{"formula": "Ni2Pd", "sg": "Immm", "xc": "PET-OMat-S (machine-learned potential)", "ΔHf [eV/atom]": 0.03}
{"formula": "BiAlSn2O6", "sg": "Fm-3m", "xc": "DFT (PBE)", "remark": "doubtful: it includes the strain energy of another functional's geometry", "ΔHf [eV/atom]": -1.21}
{"formula": "Ni4GaAl3", "sg": "P4/mmm", "xc": "DFT (PBEsol)", "ΔHf [eV/atom]": -0.62}
{"formula": "Zr3Pt", "sg": "P63/mmc", "xc": "DFT (LDA)", "ΔHf [eV/atom]": -0.45}
{"formula": "HgCaOSe", "sg": "P3m1", "xc": "DFT (PBEsol)", "ΔHf [eV/atom]": -1.37}
{"formula": "Cu3Fe", "sg": "P4/mmm", "xc": "revPBE", "remark": "doubtful: it includes the strain energy of another functional's geometry", "ΔHf [eV/atom]": 0.22}
{"formula": "As2SeTe2", "sg": "C2/m", "xc": "DFT (r2SCAN)", "remark": "doubtful: it includes the strain energy of another functional's geometry", "ΔHf [eV/atom]": 0.05}
{"formula": "Ba3ZrSn2O9", "sg": "P-3m1", "xc": "DFT (PBE)", "remark": "doubtful: it includes the strain energy of another functional's geometry", "ΔHf [eV/atom]": -2.56}
{"formula": "ZrAl2BaO6", "sg": "I-42m", "xc": "SevenNet-l3i5 (machine-learned potential)", "ΔHf [eV/atom]": -2.86}
{"formula": "pyrophanite (MnTiO3)", "sg": "R-3", "xc": "MS2", "remark": "doubtful: it includes the strain energy of another functional's geometry", "ΔHf [eV/atom]": -2.67, "experimental value": "formation enthalpy -1358.5 kJ/mol (298 K)"}
{"formula": "Fe2Ni", "sg": "Fd-3m", "xc": "DFT (LDA)", "remark": "doubtful: it includes the strain energy of another functional's geometry", "ΔHf [eV/atom]": 0.25}
{"formula": "Hf2GeSn", "sg": "R3m", "xc": "DFT (PBE)", "ΔHf [eV/atom]": -0.20}
{"formula": "ordered Sn0.2Si0.8C", "sg": "R3m", "xc": "PET-MAD-S 1.6 (machine-learned potential)", "ΔHf [eV/atom]": 0.00}
{"formula": "Bi2Ba2O5", "sg": "P2_1/c", "xc": "DFT (PBEsol)", "ΔHf [eV/atom]": -2.00}
{"formula": "ordered Cd0.875Zn0.125Te", "sg": "P3m1", "xc": "DFT (PBEsol)", "ΔHf [eV/atom]": -0.37}
{"formula": "SnO2", "sg": "P3_121", "xc": "rSCAN", "remark": "doubtful: it includes the strain energy of another functional's geometry", "ΔHf [eV/atom]": -1.48, "experimental value": "SnO2 (rutile, P42/mnm): formation enthalpy -138.8 kcal/mol"}